Crystal; Case; Theory; Remark; Transition-state Bader charge of the reacting Cu atom [e]; Transition-state Bader charge of the reacting O atom [e]; Transition-state Bader charge of the reacting Hf atom [e]; Transition-state Bader charge of the reacting C atom [e]
bare Cu(111); "reaction [C2H5O]* + Hf(MeCp)2Me(OMe) → Me* + [C2H5O]Hf(MeCp)2(OMe) (Hf(MeCp)2Me(OMe) = methoxo(methyl)bis(methylcyclopentadienyl)hafnium) at a full inhibitor layer of ethanol (bound by EtOH → C2H5O* + ½ H2; 4.7 per nm²), less one molecule per cell,, 1.48 nm² cell"; r2SCAN+rVV10; an unconfirmed saddle; 0.11; -1.17; 2.34; -0.44